Computed values

Q: What does LAK give for YAs₃O₈ (Cm, #8)?
A: The theoretical Eg^dir is 2.447 eV.